First-principles data

crystal & space group & case & theory & remark & result \\
\hline
C$_{16}$H$_{12}$Ag$_2$N$_8$ & #2 & holes & HSE06 + SOC & - & Seebeck coefficient at 600 K (doping 1e+18 per cm³) 679 μV/K; Seebeck coefficient at 600 K (doping 1e+19 per cm³) 481 μV/K; Seebeck coefficient at 600 K (doping 1e+20 per cm³) 285 μV/K; Seebeck coefficient at 600 K (doping 1e+21 per cm³) 101 μV/K \\
SrAgP & P63/mmc & electrons & HSE06 + SOC & - & Seebeck coefficient at 600 K (doping 1e+18 per cm³) -714 μV/K; Seebeck coefficient at 600 K (doping 1e+19 per cm³) -517 μV/K; Seebeck coefficient at 600 K (doping 1e+20 per cm³) -327 μV/K; Seebeck coefficient at 600 K (doping 1e+21 per cm³) -157 μV/K \\
IrN$_2$ & #14 & holes & HSE06 + SOC & - & Seebeck coefficient at 600 K (doping 1e+18 per cm³) 656 μV/K; Seebeck coefficient at 600 K (doping 1e+19 per cm³) 460 μV/K; Seebeck coefficient at 600 K (doping 1e+20 per cm³) 276 μV/K; Seebeck coefficient at 600 K (doping 1e+21 per cm³) 119 μV/K \\
tiemannite (HgSe) & - & electrons & r2SCAN + SOC & The undoped crystal's own electrons and holes change the coefficient by 10 μV/K or more up to 10¹⁸ per cm³ at 300 K, up to 10¹⁹ at 600 K and up to 10¹⁹ at 900 K, and the second set's often at heavier doping and lower temperature too. Those values hang on the overlap, and on giving electrons and holes the same relaxation time. r2SCAN can close a real gap. HSE06 gives these bands no gap & Seebeck coefficient at 600 K (doping 1e+18 per cm³) -49 μV/K; Seebeck coefficient at 600 K (doping 1e+19 per cm³) -77 μV/K; Seebeck coefficient at 600 K (doping 1e+20 per cm³) -48 μV/K \\
Ga$_2$MgO$_6$Sn & #146 & holes & HSE06 + SOC & - & Seebeck coefficient at 600 K (doping 1e+18 per cm³) 825 μV/K; Seebeck coefficient at 600 K (doping 1e+19 per cm³) 627 μV/K; Seebeck coefficient at 600 K (doping 1e+20 per cm³) 429 μV/K; Seebeck coefficient at 600 K (doping 1e+21 per cm³) 236 μV/K \\
Ag2Hf(BO3)2 & C2/m & holes & r2SCAN + SOC & - & Seebeck coefficient at 600 K (doping 1e+18 per cm³) 770 μV/K; Seebeck coefficient at 600 K (doping 1e+19 per cm³) 571 μV/K; Seebeck coefficient at 600 K (doping 1e+20 per cm³) 374 μV/K; Seebeck coefficient at 600 K (doping 1e+21 per cm³) 190 μV/K \\
O$_3$SrTi & #99 & holes & HSE06 + SOC & - & Seebeck coefficient at 600 K (doping 1e+18 per cm³) 786 μV/K; Seebeck coefficient at 600 K (doping 1e+19 per cm³) 588 μV/K; Seebeck coefficient at 600 K (doping 1e+20 per cm³) 391 μV/K; Seebeck coefficient at 600 K (doping 1e+21 per cm³) 204 μV/K \\
Ba$_3$C$_3$CoN$_3$ & #176 & holes & HSE06 + SOC & - & Seebeck coefficient at 600 K (doping 1e+18 per cm³) 734 μV/K; Seebeck coefficient at 600 K (doping 1e+19 per cm³) 535 μV/K; Seebeck coefficient at 600 K (doping 1e+20 per cm³) 337 μV/K; Seebeck coefficient at 600 K (doping 1e+21 per cm³) 136 μV/K \\
As$_3$Ba & #12 & electrons & r2SCAN + SOC & The undoped crystal's own electrons and holes change the coefficient by 10 μV/K or more up to 10²⁰ per cm³ at 300 K, up to 10²⁰ at 600 K and up to 10²⁰ at 900 K, and the second set's often at heavier doping and lower temperature too. Those values, of which some even have their sign reversed, hang on the overlap, and on giving electrons and holes the same relaxation time. r2SCAN can close a real gap & Seebeck coefficient at 600 K (doping 1e+18 per cm³) -3 μV/K; Seebeck coefficient at 600 K (doping 1e+19 per cm³) -7 μV/K; Seebeck coefficient at 600 K (doping 1e+20 per cm³) -39 μV/K; Seebeck coefficient at 600 K (doping 1e+21 per cm³) -67 μV/K \\
I$_2$MgO$_6$ & #4 & holes & HSE06 + SOC & The holes are so heavy that they may hop rather than move in bands, which the calculation assumes & Seebeck coefficient at 600 K (doping 1e+18 per cm³) 813 μV/K; Seebeck coefficient at 600 K (doping 1e+19 per cm³) 614 μV/K; Seebeck coefficient at 600 K (doping 1e+20 per cm³) 416 μV/K; Seebeck coefficient at 600 K (doping 1e+21 per cm³) 222 μV/K \\
CaGa2TeO6 & C2/c & electrons & r2SCAN + SOC & - & Seebeck coefficient at 600 K (doping 1e+18 per cm³) -706 μV/K; Seebeck coefficient at 600 K (doping 1e+19 per cm³) -507 μV/K; Seebeck coefficient at 600 K (doping 1e+20 per cm³) -309 μV/K; Seebeck coefficient at 600 K (doping 1e+21 per cm³) -112 μV/K \\
defect chalcopyrite Ga$_2$HgSe$_4$ & - & holes & r2SCAN + SOC & - & Seebeck coefficient at 600 K (doping 1e+18 per cm³) 618 μV/K; Seebeck coefficient at 600 K (doping 1e+19 per cm³) 424 μV/K; Seebeck coefficient at 600 K (doping 1e+20 per cm³) 252 μV/K; Seebeck coefficient at 600 K (doping 1e+21 per cm³) 120 μV/K \\
Ca$_2$O$_8$SnTi$_2$ & #12 & electrons & r2SCAN + SOC & - & Seebeck coefficient at 600 K (doping 1e+18 per cm³) -762 μV/K; Seebeck coefficient at 600 K (doping 1e+19 per cm³) -564 μV/K; Seebeck coefficient at 600 K (doping 1e+20 per cm³) -366 μV/K; Seebeck coefficient at 600 K (doping 1e+21 per cm³) -170 μV/K \\
Ba$_5$Nb$_2$O$_{11}$ & #15 & holes & r2SCAN + SOC & - & Seebeck coefficient at 600 K (doping 1e+18 per cm³) 706 μV/K; Seebeck coefficient at 600 K (doping 1e+19 per cm³) 507 μV/K; Seebeck coefficient at 600 K (doping 1e+20 per cm³) 308 μV/K; Seebeck coefficient at 600 K (doping 1e+21 per cm³) 105 μV/K \\
Cd2Sn2Sb3P & C2 & electrons & r2SCAN + SOC & The undoped crystal's own electrons and holes change the coefficient by 10 μV/K or more up to 10¹⁸ per cm³ at 600 K and up to 10¹⁹ at 900 K, and the second set's often at heavier doping and lower temperature too. Those values hang on the gap, and on giving electrons and holes the same relaxation time. r2SCAN usually makes a gap too narrow. HSE06 gives these bands a gap of 0.26 eV & Seebeck coefficient at 600 K (doping 1e+18 per cm³) -91 μV/K; Seebeck coefficient at 600 K (doping 1e+19 per cm³) -104 μV/K; Seebeck coefficient at 600 K (doping 1e+20 per cm³) -110 μV/K \\
SiN2 & Pa-3 & holes & HSE06 + SOC & - & Seebeck coefficient at 600 K (doping 1e+18 per cm³) 731 μV/K; Seebeck coefficient at 600 K (doping 1e+19 per cm³) 532 μV/K; Seebeck coefficient at 600 K (doping 1e+20 per cm³) 335 μV/K; Seebeck coefficient at 600 K (doping 1e+21 per cm³) 145 μV/K \\